crystal & symmetry & case & theory & result \\
\hline
GaI$_2$ & C2, monoclinic & V$_{\mathrm{Ga}}$[0] (4-fold site), 48-atom supercell, I-rich conditions & HSE06 & defect formation energy 1.21 eV \\
BaMgAg & I4/mmm, tetragonal & - & HSE03 & density of states within about 0.4 eV of the Fermi level 0.692 states/eV per atom \\
Sc$_5$RuAu$_4$ & P4/mmm, tetragonal & Lu$_{\mathrm{Sc}}$ (site 1 of 3), with 20% lutetium & r²SCAN & density of states within about 0.4 eV of the Fermi level 0.576 states/eV per atom \\
PtCu$_6$Zn & P4/mmm, tetragonal & - & HISS & density of states within about 0.4 eV of the Fermi level 0.206 states/eV per atom \\